First-principles data

rVV10 gives monoclinic ordered W$_{0.5}$Mo$_{0.5}$O$_3$ (Pm, no. 6) a cell parameter a of 3.876 Å, a lattice parameter b of 3.746 Å and a lattice parameter c of 7.289 Å. AM05 predicts that cubic Co-Fe compound CoFe (Pm$\bar{3}$m, no. 221) (remark: doubtful) has a density of states within about 0.2 eV of the Fermi energy of 3.336 states/eV per atom and a mean Fermi speed of 1.635 10⁵ m/s. vdW-DF-cx predicts that a neutral Ge vacancy (site 4 of 5) in SiGe5N8 (Pm) (42-atom cell) has a cell spin magnetic moment of 4 Bohr magnetons and a highest spin moment of any atom of 0.829 Bohr magnetons. PBE+D3 gives beta-gallium oxide (remark: doubtful: it includes the strain energy of another functional's geometry) an E$_f$ of -1.87 eV/atom. When Ga2O3 (C2/m) is measured, the formation enthalpy is -1083.5 kJ/mol (298 K).